DFT results

Formula & Space group & Case & Functional & Remark & Result \\
\hline
Pd2Fe5Cr & I4/mmm, tetragonal & - & DFT-r2SCAN & doubtful: the cells may be in different spin or electronic states, so their differences needn't come from the stated change & mean atomic volume 13.3 Å^3/atom \\
KCsSF6 & P312, trigonal & same cell size and shape as CsKSeF6 & DFT-PBEsol & - & calculated lowest direct bandgap 4.052 eV \\
Ge4SiC & P3m1, trigonal & biaxial ε_∥ = -3%, (0001) plane & SG4 & - & density of states N(E) averaged over approximately E_F ± 0.2 eV 0.266 states/eV per atom; energy relative to the unstrained structure 15.53 meV/atom; half-trace of the in-plane stress tensor (compression negative) -3.626 GPa \\
Fe2Mn7O6 & C2/m, monoclinic & - & DFT-r2SCAN & - & mean atomic volume 11.7 Å^3/atom \\
bismuth disulfide & C2/m, monoclinic & at a pressure of 4 GPa & DFT-HSE06 & - & mean atomic volume 22.2 Å^3/atom \\
Ga3Cr7 & C2/m, monoclinic & - & DFT-PBEsol & doubtful & lowest Γ-point phonon frequency excluding acoustic modes (imaginary reported as negative) 100.1 1/cm \\
Hg2Mn2MgTe5 & Cm, monoclinic & spin-polarized, FM & DFT-r2SCAN & - & lattice parameter along the a axis 15.08 Å; b 4.594 Å; c-axis length 11.18 Å; mass per unit volume 5.787 g/cm³; mean NN distance 2.767 Å; interaxial angle β in the conventional cell 119.5 ° \\
ordered NbGa0.5Al1.5 & R-3m, rhombohedral & - & DFT-HSE06 & without LO-TO splitting & highest optical phonon frequency at Γ 539 1/cm \\